First-principles data

orthorhombic AgPt5 (space group Cmmm) was studied in HSE06 hybrid DFT (remark: doubtful: it includes the strain energy of another functional's geometry), where its ΔHf equals 0.00 eV per atom.
trigonal La2PdPt3Sn2 (space group P3m1) was studied in HSE06 hybrid DFT (remark: doubtful: it includes the strain energy of another functional's geometry), where its ΔHf equals -1.09 eV per atom.
Within HSE06 hybrid DFT, orthorhombic Ir3Ni (space group Pmmm) (remark: doubtful: it includes the strain energy of another functional's geometry) is found to have a ΔHf of 0.08 eV per atom.
rhombohedral Ge4Se2SnTe3 (space group R3m) was studied in r2SCAN meta-GGA, where its ΔHf equals -0.10 eV per atom.